Simulation summary

Compound  Space group  Theory  Result
I2O5  P2_1/c, #14  HSE06  calculated least direct gap 4.09 eV; calculated band gap with spin-orbit coupling 3.95 eV
perovskite LaTaON2  Imma, #74  r2SCAN  formation energy -2.20 eV per atom